First-principles data

- Co3Ni2Si10 (space group C2/m), +2.25% shear strain between [100] and [010]: r2SCAN density of states within about 0.4 eV of the Fermi level 0.195 states/eV per atom, energy relative to the unstrained cell 1.137 meV/atom, shear stress 1.253 GPa
- palladium: PBE (remark: doubtful) density of states within about 0.4 eV of the Fermi level 1.671 states/eV per atom